First-principles data

V<sub>2</sub>Ru<sub>3</sub>Zn [P4/mmm, no. 123] | r²SCAN | mean imaginary dielectric constant ε₂ due to interband transitions at wavelengths of 800 to 2500 nm 36